First-principles data

At the HSE06 level, an H-occupied O vacancy in amorphous In-Si oxide with In:Si = 5:1 (mean over 5 sites with 2 In + 1 Si around the site) (remark: a learned potential made the glass; not checked against measurements) shows an insertion energy per H into the vacancy from H2 gas, empty charge state 0, filled charge state +1, EF = CBM (negative means favourable) of -1.21 eV and an insertion energy per H into the vacancy from H2 gas, empty charge state +2, filled charge state +1, EF = CBM (negative means favourable) of 0.12 eV.